* the (20-21)[1-210] symmetric tilt grain boundary in hcp Re: r²SCAN (remark: not checked against measurements) work of separation W_sep to relaxed, clean crystal surfaces 5.87 J/m^2, single-crystal cleavage work parallel to the boundary planes 6.81 J/m^2
* Aurivillius-phase SrBi2Ta2O9 (Cmc21), Hf on Bi's site: DD-RSH-CAM closest hafnium–oxygen distance, charge state +1 1.93 Å, off-center distance of the Hf dopant, charge state +1 0.31 Å
* amorphous InGaO_x (In/Ga = 3/1), O atom (bonded to 2 In and 1 Ga; 3.44 Å from the defect) (the higher in coupling of 2 such) at an O vacancy (charge 0; the missing O was bonded to 1 In and 2 Ga; nearest metals Ga at 2.0 Å, In at 2.0 Å, Ga at 2.7 Å, Ga at 3.2 Å and In at 3.5 Å): LAK on r²SCAN geometries (remark: such values missed their lab check; a learned potential made the glass) C_Q(¹⁷O) 5.32 MHz
* amorphous In-Zn oxide (In:Zn = 1:5), Zn atom (bonded to 3 O; to 4 O without the defect; 2.62 Å from the defect) at an O vacancy (charge +2; the missing O was bonded to 4 Zn; nearest metals Zn at 2.1 Å, Zn at 2.5 Å, Zn at 2.6 Å, Zn at 2.7 Å and Zn at 3.7 Å): r²SCAN (remark: not checked against measurements; a learned potential made the glass; includes a lasting rearrangement of the glass; without the cell's charged background, about 0.2 eV higher per unit of positive charge; with the core hole its sign may differ) initial-state Zn 1s core-level shift (CLS) from the mean Zn binding energy in the defect-free film 1.03 eV, initial-state zinc 1s core-electron binding energy minus that of the same atom without the defect 0.75 eV